LiAgCd2Ga2S6 (Pc)
functional: HSE06
calculated E_g^dir: 2.72 eV
calculated fundamental gap including spin–orbit effects: 2.71 eV
density: 4.13 g cm⁻³
energy relative to the most stable decomposition products: 14 meV atom⁻¹